DFT results

| formula | system | theory | remark | result |
|---|---|---|---|---|
| N on O's site with added H near the interface of amorphous Al2O3 on amorphous InGaZnO4 | 2.5 Å into the amorphous InGaZnO4 from interface 1 | DFT-r2SCAN | one site in one model; a metastable level in HSE06; the glass itself may hold the carrier; the passivant doesn't stay bonded at the defect; its depth differs with its charge; the same calculation in HSE06 missed its lab check | thermodynamic charge-state transition energy (+3/+2) measured from the valence band top of amorphous InGaZnO4 0.67 eV; thermodynamic charge-state transition energy (+2/+1) measured from the valence band top of amorphous InGaZnO4 0.86 eV |
| O vacancy near the amorphous SiO2/amorphous InGaZnO4 interface (model 2) | 1.8 Å into the amorphous SiO2 from interface 2, at a site bonded to 1 In + 1 Si | DFT-HSE06 | one site in one model; a metastable level; this method missed its lab check | thermodynamic charge-state transition energy (+1/0) measured from the valence band top of amorphous InGaZnO4 2.20 eV; E_c − E(+1/0), amorphous InGaZnO4 0.42 eV; thermodynamic charge-state transition energy (+1/0) measured from the valence band top of amorphous SiO2 3.03 eV; E_c − E(+1/0), amorphous SiO2 4.45 eV |